crystal, system, theory, remark, shortest bond length W-W [Å], longest bond length W-W [Å], bond length W-Cl (to the adsorbate) [Å]
pristine W(110), "surface W atom (bonded to 10 W, and to Cl of the adsorbate; level with the adsorbate-free surface's top heavy atom; one of 8 alike) beside the adsorbed product of the step MoCl4* → MoCl3* + Cl* (earlier: MoCl5 dissociates at its bond to Cl), surface coverage 0.88 nm⁻²", r²SCAN+rVV10, the product may have lower forms, 2.66, 3.23, 2.57